Computed values

CrFeB8 (P2/m) by MACE-MPA-0 (machine-learned potential) (remark: without LO-TO splitting) -> maximum zone-center phonon frequency (no LO-TO splitting) 839 cm-1
PdNiSi2 (Pmn2_1) by DFT (PBEsol) (remark: without LO-TO splitting) -> maximum zone-center phonon frequency (no LO-TO splitting) 435 cm-1
GaAlBi2 (P3m1) by SevenNet-l3i5 (machine-learned potential) (remark: without LO-TO splitting) -> maximum zone-center phonon frequency (no LO-TO splitting) 202 cm-1
InGaSb2 (P3m1) by DFT (PBEsol) (remark: without LO-TO splitting) -> maximum zone-center phonon frequency (no LO-TO splitting) 204 cm-1
In2CS (R3m) by MACE-MPA-0 (machine-learned potential) (remark: without LO-TO splitting) -> maximum zone-center phonon frequency (no LO-TO splitting) 444 cm-1
WSiC2 (R3m) by DFT (PBE) (remark: without LO-TO splitting) -> maximum zone-center phonon frequency (no LO-TO splitting) 765 cm-1
Al3PAs2 (P3m1) by PET-OMat-S (machine-learned potential) (remark: without LO-TO splitting) -> maximum zone-center phonon frequency (no LO-TO splitting) 419 cm-1
CoPd2Ni (Pmm2) by MACE-MPA-0 (machine-learned potential) (remark: without LO-TO splitting) -> maximum zone-center phonon frequency (no LO-TO splitting) 222 cm-1
Au2WS4 (P-42m) by PBE+D3(BJ) (remark: without LO-TO splitting) -> maximum zone-center phonon frequency (no LO-TO splitting) 424 cm-1
TaNbC2 (C2/m) by PET-MAD-S 1.6 (machine-learned potential) (remark: without LO-TO splitting) -> maximum zone-center phonon frequency (no LO-TO splitting) 616 cm-1
Mg3ZnIn2 (P-62m) by r2SCAN meta-GGA (remark: without LO-TO splitting) -> maximum zone-center phonon frequency (no LO-TO splitting) 239 cm-1
Si3Ge2Sn (P3m1) by MACE-MPA-0 (machine-learned potential) (remark: without LO-TO splitting) -> maximum zone-center phonon frequency (no LO-TO splitting) 371 cm-1
HfZrSnSe6 (P312) by PBE+D3(BJ) (remark: without LO-TO splitting) -> maximum zone-center phonon frequency (no LO-TO splitting) 237 cm-1
PdNiGeSi (Pmc2_1) by MACE-MPA-0 (machine-learned potential) (remark: without LO-TO splitting) -> maximum zone-center phonon frequency (no LO-TO splitting) 331 cm-1
Sr2HfZrO6 (I4/m) by MACE-MPA-0 (machine-learned potential) (remark: without LO-TO splitting) -> maximum zone-center phonon frequency (no LO-TO splitting) 775 cm-1
RhCoAl2 (P4/mmm) by DFT (PBE) (remark: without LO-TO splitting) -> maximum zone-center phonon frequency (no LO-TO splitting) 412 cm-1
CoNiAl2 (Pmc2_1) by EAM (force field) (remark: doubtful: it relaxed to a cell whose proportions differ from the given one's by over 8%; without LO-TO splitting) -> maximum zone-center phonon frequency (no LO-TO splitting) 428 cm-1
WGeSi (I4mm) by DFT (PBEsol) (remark: without LO-TO splitting) -> maximum zone-center phonon frequency (no LO-TO splitting) 375 cm-1
ZrNb2 (Fmmm) by ADP (force field) (remark: doubtful: it relaxed to a cell whose proportions differ from the given one's by over 8%; without LO-TO splitting) -> maximum zone-center phonon frequency (no LO-TO splitting) 185 cm-1
PtZnGa8 (C222) by PET-MAD-S 1.6 (machine-learned potential) (remark: without LO-TO splitting) -> maximum zone-center phonon frequency (no LO-TO splitting) 233 cm-1
RuCoGeSi (P2_1) by MACE-MPA-0 (machine-learned potential) (remark: without LO-TO splitting) -> maximum zone-center phonon frequency (no LO-TO splitting) 375 cm-1
Cd2Zn3S3Te2 (R3m) by DFT (PBEsol) (remark: without LO-TO splitting) -> maximum zone-center phonon frequency (no LO-TO splitting) 322 cm-1
Li2RuSb2 (Cmcm) by DFT-LDA (remark: without LO-TO splitting) -> maximum zone-center phonon frequency (no LO-TO splitting) 337 cm-1
Cd3F2Br4 (I4/mmm) by DFT-LDA (remark: without LO-TO splitting) -> maximum zone-center phonon frequency (no LO-TO splitting) 546 cm-1
TiPdSi2 (P2_1/m) by DFT (PBE) (remark: without LO-TO splitting) -> maximum zone-center phonon frequency (no LO-TO splitting) 437 cm-1
K2HCl (R-3m) by DFT (PBE) (remark: without LO-TO splitting) -> maximum zone-center phonon frequency (no LO-TO splitting) 580 cm-1
GaAlAsSb (P3m1) by DFT-LDA (remark: without LO-TO splitting) -> maximum zone-center phonon frequency (no LO-TO splitting) 331 cm-1
SnPtS2Se2 (Pm) by PBE+D3(BJ) (remark: without LO-TO splitting) -> maximum zone-center phonon frequency (no LO-TO splitting) 308 cm-1
IrCuAl4 (I422) by PET-OMat-S (machine-learned potential) (remark: without LO-TO splitting) -> maximum zone-center phonon frequency (no LO-TO splitting) 329 cm-1
CaLaCu4Ge4 (C2/m) by PET-OMAD-S (machine-learned potential) (remark: without LO-TO splitting) -> maximum zone-center phonon frequency (no LO-TO splitting) 235 cm-1
CaCuAlSb2 (P3m1) by MACE-MPA-0 (machine-learned potential) (remark: without LO-TO splitting) -> maximum zone-center phonon frequency (no LO-TO splitting) 291 cm-1
CdHgZnS3 (Imm2) by DFT-LDA (remark: without LO-TO splitting) -> maximum zone-center phonon frequency (no LO-TO splitting) 307 cm-1